Compound & Space group & System & Theory & Remark & Result \\
\hline
amorphous Al2O3 sandwiched between Mo(110) electrodes with 6.2 additional O atoms/nm² & - & Mo atom (bonded to 1 O at 2.10 Å, 1 C at 2.28 Å and 8 Mo at 2.61 to 3.26 Å; bonded to the added C; in the electrode's outer plane) at C on O's site (0.9 Å outside the electrode's outer plane) in a stack & DFT-r2SCAN & one small model of the interface; the stack has a lower, rebuilt form; includes a wider rearrangement of the stack; atoms move off their sites & Bader charge of Mo (ground state) 0.53 e \\
bare Mo(110) & - & surface Mo atom (bonded to H and 10 Mo, and to C of the adsorbate; 0.1 Å above the adsorbate-free surface's top heavy atom) beside intact adsorbed Ta(NtBu)(NEt2)3, coverage 0.65 per nm² & r2SCAN on r2SCAN+rVV10 geometries & - & Bader charge of Mo (ground state) 0.06 e; Bader charge of Mo (with the core hole, counting its charge) -0.37 e \\
NbB2 & P6/mmm & Mo migration by the vacancy mechanism, on Nb's site, paired with a vacancy of Nb & DFT-r2SCAN & - & Bader charge of Mo (at the transition state) 0.79 e; magnetic moment of Mo (at the transition state) 0 μB; relaxation volume (at the transition state) 1.6 Å³; shortest Mo-B distance (at the transition state) 2.26 Å; shortest Mo-Nb distance (at the transition state) 2.57 Å \\
bixbyite In2O3 & Ia-3, no. 206 & pair made of a molybdenum-for-indium substitution and a zinc-for-indium substitution (Mo_In–Zn_In), charge +2, on the In site with 6 O at 2.13 to 2.23 Å, atom: Mo with 6 O at 1.81 to 2.18 Å, part of the defect & DFT-r2SCAN & - & Bader charge of Mo (ground state) 2.80 e \\
2H-MoS2 & P63/mmc & C on S's site next to Cl on S's site, 2H polytype, at the measured lattice, charge +1, atom: Mo with 1 C at 2.01 Å, 4 S at 2.40 to 2.41 Å and 1 Cl at 2.52 Å, 2.0 Å from the defect & DFT-r2SCAN & - & Bader charge of Mo (ground state) 1.33 e; change in the Bader charge of Mo (from the perfect crystal) 0.07 e \\
additional molybdenum atom in the amorphous ZnSnO3 matrix & - & charge +5, mean over cells & DFT-r2SCAN & a learned potential made the glass; charge or spin leaves the guest in some cells & Bader charge of Mo (at the start of migration) 2.84 e; net spin moment (at the start of migration) 1 μB; distance from Mo to its nearest atom (at the start of migration) 1.77 Å; strain energy of the glass (at the start of migration) 11.06 eV \\
bare β-Si3N4(0001) & - & Mo atom (bonded to 6 C, and to Si of the surface) of intact adsorbed Mo(CO)6, coverage 0.67 per nm² & r2SCAN on r2SCAN+rVV10 geometries & the surface is metastable, as it has a lower form; at best metastable, as a reacted form is lower & Bader charge of Mo (ground state) 1.33 e; Bader charge of Mo (with the core hole, counting its charge) 0.94 e; adsorbate's gain of Bader electrons with the core hole (which overstates the charge transfer) 0.50 \\
Mo(110)/m-HfO2(010)/Mo(110) MIM structure with 5.6 added oxygen atoms per nm² & - & Mo atom (bonded to 1 H at 1.84 Å and 10 Mo at 2.63 to 3.17 Å; bonded to the added H; 2.0 Å into the electrode from the electrode's outer plane) at interstitial H (3.3 Å into the electrode from the electrode's outer plane) in a stack & DFT-r2SCAN & one small model of the interface & Bader charge of Mo (ground state) 0.12 e \\
additional molybdenum atom in the amorphous Al2SiO5 matrix & - & charge +3, mean over cells' lowest sites & DFT-r2SCAN & a learned potential made the glass & Bader charge of Mo 1.92 e; net spin moment 3 μB \\
RhAl & Pm-3m, no. 221 & molybdenum-for-rhodium substitution (Mo_Rh) & DFT-r2SCAN & - & Bader charge of Mo -2.20 e; magnetic moment of Mo 0 μB; relaxation volume 3.2 Å³; shortest Mo-Al distance 2.57 Å; shortest Mo-Rh distance 3.04 Å \\
hydroxylated m-ZrO2(-111) at a bridging OH coverage of 4.5 nm⁻² & - & Mo atom (bonded to O and 4 Cl, and to 2 O of the surface) of intact adsorbed MoOCl4, coverage 0.75 per nm² & r2SCAN on r2SCAN+rVV10 geometries & a bond of the surface opens; less sure, as electrons probably drifted into a level that the hole pulls down & Bader charge of Mo (with the core hole, counting its charge) 2.11 e; adsorbate's gain of Bader electrons with the core hole (which overstates the charge transfer) 0.51 \\